Q: What does TASK give for 2H-MoS2 (space group P63/mmc)?
A: The computed smallest vertical gap minus fundamental gap at the TASK level is 0.70 eV.

Task: estimate the a learned potential, Reuss's bound at 300 K, on a structure that the potential relaxed and DFT didn't result for Ru2ZrSc (space group Fm-3m).
Answer: Reuss bulk modulus at room temperature from a machine-learning interatomic potential 173.8 GPa

Q: What does DFT-r2SCAN give for HfY4N5 (space group C2/m)?
A: The magnetization M is 0.00 μB/atom.

Task: estimate the r2SCAN+rVV10 result for TeI3Cl (201) (space group Pmn21).
Answer: surface energy σ 0.17 J m⁻²

Q: What does r2SCAN+rVV10 give for the (01-11) surface plane of cesium hexafluoroplatinate(IV) (space group P-3m1)?
A: The surface energy σ is 0.28 J m⁻².

Q: What does DFT-HSE06 give for Mg2InSbO6 (space group R3)?
A: The mean atomic volume is 11.2 A^3/atom.

Q: What does DFT-r2SCAN give for BiTlF4 (001) (space group P21/m)?
A: The surface energy σ is 0.16 J m⁻².

Task: estimate the DFT-r2SCAN result for Hg7Na (space group Fm-3m).
Answer: crystal density 11.46 g/cm³, decomposition energy (negative if stable) 14 meV atom⁻¹, E_coh 0.64 eV atom⁻¹ and DOS at E_F 0.22 per eV per atom

Q: What does DFT-HSE06 give for AlInTi4N2 (space group Pmma)?
A: The computed E_gap is 0.00 eV.

Q: What does DFT-r2SCAN give for GaTaO4 (space group C2/m)?
A: The bulk modulus B is 198 GPa.

Task: estimate the DFT-r2SCAN result for Rh2Ti (space group Cmmm).
Answer: crystal density 9.87 g/cm³, decomposition energy (negative if stable) 28 meV atom⁻¹, E_coh 5.95 eV atom⁻¹ and DOS at E_F 0.67 per eV per atom

Task: estimate the AMSET without the carriers' screening of phonons (r2SCAN's bands fitted to HSE06's, with spin-orbit coupling) result for CdMg4Se5 (space group P3m1).
Answer: POP share of the total electron scattering rate at 900 K (pure crystal) 94 %, n-type power factor anisotropy at 900 K (AMSET, best-axis peak over worst-axis value at the same doping) 68.5, n-type PF_max at 900 K (AMSET, best axis) 2.9 μW/(cm K²), σ (AMSET, n_e = 10¹⁹ cm⁻³, T = 900 K) 32 S/cm and electron mobility at n = 10¹⁹ cm⁻³ and 900 K (AMSET) 20 cm²/Vs

Q: What does r2SCAN+rVV10 give for Pb3BaTe4 (space group Cmmm)?
A: The magnetization M is 0.00 μB/atom.

Q: What does DFT-r2SCAN give for Sr4As2O (space group I4/mmm)?
A: The high-frequency dielectric constant is 6.71, the minimum optical phonon frequency at q = 0 is 49 cm^-1, the maximum zone-center phonon frequency with LO-TO splitting is 395 cm^-1, the mean infrared-active phonon frequency is 59 cm^-1 and the smallest eigenvalue of the total (electronic + ionic) static dielectric tensor is 25.74.

Q: What does DFT-r2SCAN give for Ba3Mo2O9 (space group R-3c)?
A: The κ_L along the highest-κ direction at room temperature (r2SCAN, BTE) is 1.38 W/m·K.

Q: What does the Boltzmann equation for a metal (r2SCAN, scaled by Ziman's formula, with PBEsol's spin-orbit correction) give for W2Ta (space group I4/mmm) (spin-orbit: if heavy)?
A: The r2SCAN Ziman electron-phonon resistivity at 77 K, SOC-corrected where applicable is 0.78 μΩ·cm.